Calculated properties

rev-vdW-DF2 gives chain-C6 adsorbed on Ir(211) (chain-C6: a chain of bare carbon atoms) a nearest-neighbour C_ads–Ir_surf distance of 1.93 Å and a max. C-C bond length (adsorbate) of 1.48 Å.